| compound | system | theory | remark | result |
|---|---|---|---|---|
| isolated neutral Zr–Sn atom pair | lowest electronic state found, spin-unrestricted | scalar-relativistic PBE0 | unlike r2SCAN's | number of spin-up minus spin-down electrons with the atoms 0.45 Å apart 2; number of spin-up minus spin-down electrons with the atoms 2.4 Å apart 0.00 |
| an isolated pair of neutral S and Pb atoms | lowest electronic state found, spin-unrestricted | scalar-relativistic ωB97M-V | unlike r2SCAN's | number of spin-up minus spin-down electrons with the atoms 0.45 Å apart 2; number of spin-up minus spin-down electrons with the atoms 0.6 Å apart 0.00 |